We ran HSE06 hybrid DFT on a K$_{\mathrm{La}}$ center (13-fold site) in Mg$_{4}$La$_{2}$RhAg (space group Amm2) (1 out of 8) and found that its density of states within about 0.4 eV of the Fermi energy is 0.494 states/eV per atom. When Ru substituting for Ga in rock-salt GaN (space group Fm-3m) (1 in 16) is calculated with PET-OMat-S (machine-learned potential), the substitution energy is 2.44 eV. When Ga$_{2}$Sn$_{2}$Bi(100) surface (space group I4/mmm) (7.7 Å slab) is calculated with TM, the computed bandgap is 0.00 eV. When Rh$_{3}$Ga(111) surface (space group Pm$\bar{3}$m) (13.1 Å slab) is calculated with HSE06 hybrid DFT, the computed bandgap is 0.00 eV. We ran r2SCAN meta-GGA on a V$_{\mathrm{Cd}}^{0}$ center (site 1 of 6) in Cd$_{8}$S$_{5}$SeTe$_{2}$ (space group Pmm2) (supercell size: 32 atoms, reference: pure elements) (remark: doubtful) and found that its defect formation enthalpy ΔH$_{f}$ is 3.13 eV. We ran HSE06 hybrid DFT on the (100) surface of Ga2AlAs3 (space group C2) (6.0 Å film) and found that its ionization potential is 5.52 eV. We ran vdW-DF2 on V$_{3}$P (space group I$\bar{4}$) and found that its density of states within about 0.4 eV of the Fermi energy is 0.911 states/eV per atom. When BaY$_{2}$S$_{3}$ (space group P$\bar{3}$m1) is calculated with HSE06 hybrid DFT, the computed bandgap is 0.00 eV. We ran HSE06 hybrid DFT on ScAlO3 perovskite (space group Pnma) and found that its computed bandgap is 6.61 eV. We ran DFT-LDA on B substituting for Zn in CdHg2ZnTe4 (space group P-42m) (1 in 4) and found that its computed HOMO-LUMO energy gap ΔE$_{HL}$ is 0.000 eV. We ran DFT-LDA on a Br$_{\mathrm{Cl}}$ center in a sheet of LiO$_{2}$Cl (1 out of 8) (remark: doubtful) and found that its E$_{vac}$ − E$_{CBM}$ is 1.58 eV. When La$_{2}$LuScO$_{6}$(11$\bar{2}$0) surface (space group P3m1) (7.4 Å slab) is calculated with SOGGA (remark: doubtful: it includes the strain energy of another functional's geometry), the surface energy per unit area is 0.93 J m-2. When Rh$_{2}$CuAl$_{3}$ (space group P4/mmm) is calculated with DFT (PBEsol), the lowest optical-branch frequency at the BZ center (negative for an imaginary mode) is 113.1 1/cm. When the (001) surface of Pt4Cu5Al (space group P-1) (11.5 Å film) is calculated with DFT (PBEsol), the surface energy per unit area is 2.06 J m-2. We ran MACE-MPA-0 (machine-learned potential) on La$_{6}$C$_{2}$BiSb (space group Fm$\bar{3}$m) and found that its polycrystalline shear wave velocity is 1.823 km s⁻¹ and its θ$_{D}$^el is 201.5 K. When La$_{3}$AlO (space group Cmcm) is calculated with SevenNet-l3i5 (machine-learned potential) (remark: without LO-TO splitting), the highest phonon wavenumber at q = 0 (without LO–TO splitting) is 266 1/cm. We ran r2SCAN+rVV10 on a Pt$_{\mathrm{Ta}}^{0}$ center in TiTaCo$_{4}$Pt$_{2}$ (space group Pmm2) (supercell size: 32 atoms, reference: pure elements) (remark: doubtful) and found that its defect formation enthalpy ΔH$_{f}$ is 1.85 eV. We ran r2SCAN meta-GGA on Ba$_{4}$SrAu (space group P2$_{1}$/m) and found that its average volume per atom is 54.3 Å^3/atom. As measured, BaFe2As2 (I4/mmm) has a = 3.962, c = 13.017 Å (ThCr2Si2 type, 298 K). We ran r2SCAN meta-GGA on tetragonal BaFe$_{2}$As$_{2}$ (space group I4/mmm) and found that its unit-cell parameter a is 3.924 angstrom and its c-axis length is 12.66 angstrom. We ran DFT (PBEsol) on VMo$_{4}$Ge$_{3}$ (space group I4/mcm) and found that its formation enthalpy is -0.26 eV atom⁻¹. We ran r2SCAN+D3(BJ) on a Se$_{\mathrm{I}}$ center (next to 1 Ca and 2 Cd) in CaCdI$_{4}$ (space group C2/m) (1 out of 24) and found that its substitution energy is 1.99 eV. When rhombohedral NdOF(0001) surface (space group R$\bar{3}$m) (6.5 Å slab) is calculated with r2SCAN meta-GGA, the E$_{vac}$ − E$_{CBM}$ is 3.27 eV. When Hf$_{2}$RuSi$_{2}$ (space group C2/m) is calculated with HSE12s, the density of states within about 0.4 eV of the Fermi energy is 0.330 states/eV per atom. We ran HSE06 hybrid DFT on BaMnF$_{4}$(010) surface (space group Cmc2$_{1}$) (15.1 Å slab) (remark: not the ground state) and found that its computed bandgap is 4.33 eV.